At the DFT (r2SCAN) level, the Hf4IrAs (101) surface in P4/mcc, #124 (film thickness 4.2 Å) shows a mean distance to the nearest neighbour of 2.640 Å, a distance between the film's outermost nuclei of 2.878 Å and a shortest distance between two atoms of 2.477 Å. At the DFT (r2SCAN) level, the (010) surface of LuSeO3F in P21/m (13.8 Å film) shows an ionization potential of 7.01 eV.